compound  space group  case  method  remark  surface energy γ [J m⁻²]  experimental value
Tl$_{3}$AsSe$_{2}$S(010) slab  Cm  slab thickness = 9.6 Å  WC  doubtful: it includes the strain energy of another functional's geometry  0.30  -
ZrTiO4  Pmn21  (100) surface, 5.9 Å film  PBE  -  0.29  -
WMoN  I41md  (110) surface, 4.5 Å film  PBEsol  -  3.08  -
2H-GaP(11-20) slab  -  slab thickness = 11.5 Å  PBEsol  -  0.78  GaP (F-43m): surface energy = 2.6 J/m² (single crystal, (100) face, indentation bend fracture)
PtSTe  P3m1  (11-20) surface, 7.7 Å film  LDA  doubtful: it includes the strain energy of another functional's geometry  1.24  -
β-Ga2O3  C2/m  (110) surface, 12.0 Å film  PET-MAD-S 1.6 (machine-learned potential)  -  1.77  -
Pd  Fm-3m  (110) surface, 11.0 Å film  MEAM (force field)  -  1.73  Pd (fcc, Fm-3m): mean surface energy = 2.1 J/m²
Hf$_{2}$Ge(101) slab  I4/mcm  slab thickness = 6.2 Å  PBEsol  -  2.21  -
ZnGeN$_{2}$(11-20) slab  R3m  slab thickness = 4.8 Å  PET-OMat-S+D3(BJ) (machine-learned potential)  -  1.64  -
NiCu$_{5}$(100) slab  C2/m  slab thickness = 6.1 Å  PBE  doubtful: it includes the strain energy of another functional's geometry  1.76  -
Pd2Ni3  Immm  (001) surface, 13.5 Å film  PBE  -  1.55  -
Hg$_{2}$SSe(11-20) slab  P3m1  slab thickness = 8.7 Å  PET-MAD-S 1.6 (machine-learned potential)  -  0.17  -